Computed values

We ran HSE06 on a (100)-oriented surface of PtZnCaGe2 in I-4m2 (4.2 Å thick film) (remark: doubtful) and found that its D(E) averaged from about 0.2 eV below to about 0.2 eV above E_F is 0.274 states/eV per atom.

When Cr2Ti2C3 in C2/m is calculated with GGA-PBEsol, the D(E) averaged from about 0.2 eV below to about 0.2 eV above E_F is 0.660 states/eV per atom.

When a (101)-cut slab of ZnW4Ta5 (roughly 13 Å in thickness, a {510} face of the cubic parent, outermost tantalum substituted with niobium) is calculated with HISS, the D(E) averaged from about 0.2 eV below to about 0.2 eV above E_F is 0.493 states/eV per atom.

When Al2Ag2La in I4/mmm is calculated with HSE12s, the D(E) averaged from about 0.2 eV below to about 0.2 eV above E_F is 0.481 states/eV per atom.